compound & space group & system & method & remark & result \\
\hline
monoclinic GePdS4 & P2/m & at 2 GPa & r2SCAN+rVV10 & - & computed lowest direct bandgap 0.810 eV \\
RbCdInI6 & P312 & - & DFT-PBEsol & - & elastic constant C13 8.19 GPa; elastic constant C33 9.25 GPa; elastic constant C44 4.35 GPa; Poisson's ratio ν_H in the Hill approximation 0.335; polycrystalline P-wave velocity 1.893 km/s; transverse acoustic velocity v_T in polycrystalline form 0.943 km/s \\
trigonal ordered In0.5Ga0.5Se0.5Te0.5 & P3m1 & - & r2SCAN+D4+SOC & - & hole effective mass (harmonic mean over directions) 0.420 m0 \\
B1 CdS & - & +1.5% uniaxial strain along [001] & vdW-DF-C09 & - & strain energy per atom 1.879 meV/atom; σ (uniaxial, tension positive) 1.922 GPa \\
tetragonal AlInMgTe4 & I-4 & - & rev-vdW-DF2 & - & ΔH_f -0.54 eV per atom \\
orthorhombic Ni5Sn & Cmmm & - & r2SCAN-L & - & density of states within about 0.2 eV of the Fermi energy 1.145 states/eV per atom; spin polarisation in the vicinity of the Fermi level -49.14 %; maximum spin magnetic moment on a single atom 0.324 Bohr magnetons \\
orthorhombic Au2CuNiSn2 & Immm & - & DFT-HSE06 & - & mean atomic volume 17.7 Å3/atom \\
tetragonal Ba4InMg & P4/mmm & - & DFT-r2SCAN & - & computed band-gap energy 0.00 eV \\
trigonal In2Rh2Sn & P-3m1 & -1.5% biaxial strain in the (0001) plane & HSEsol & - & lowest ω_opt(Γ) (< 0 if imaginary) 126.8 1/cm \\
hexagonal GaSn & P-6m2 & - & PBEsol+D3(BJ) & - & density of states within about 0.2 eV of the Fermi energy 0.471 states/eV per atom \\
cubic Ir2Si & Fm-3m & - & PET-OMat-S (machine-learned potential) & - & mean atomic volume 15.1 Å3/atom \\
Cd3Hg2S4Te & Imm2 & +3% biaxial strain in the (100) plane & DFT-PBEsol & doubtful: it relaxed to a cell whose proportions differ from the given one's by over 8% & strain energy per atom 12.05 meV/atom; mean in-plane stress (negative in compression) 2.412 GPa \\
trigonal ordered GaP0.5Sb0.5 & P3m1 & +1% uniaxial strain along [1-100], other dimensions held & DFT-r2SCAN & - & density of states within about 0.2 eV of the Fermi energy 0.026 states/eV per atom; strain energy per atom 0.927 meV/atom; σ (uniaxial, tension positive) 1.199 GPa \\
Sr2Au2Sn & C2/m & - & BEEF-vdW & - & mean atomic volume 29.1 Å3/atom \\
orthorhombic AlAuInSc & Pmmm & - & WC & - & density of states within about 0.2 eV of the Fermi energy 0.449 states/eV per atom \\
rhombohedral BiCd2O6Y & R3 & - & DFT-r2SCAN & without LO-TO splitting & highest-frequency Γ mode without LO–TO splitting 634 1/cm \\